Computed values

compound; case; method; remark; eQV_zz/h at the ⁷⁵As nucleus [MHz]; integrated spin magnetization in the atom's Voronoi volume [electrons]
GaAs (gallium arsenide); pair made of a S dopant on an As site and a Ga vacancy defect, charge 0, spin 1, about Cs symmetry, nucleus: As with 3 Ga at 2.44 to 2.47 Å, 3.61 Å from the atom with the most spin; PBEsol on HSE06 geometries; the ground state is unsure; 28.7; 0.162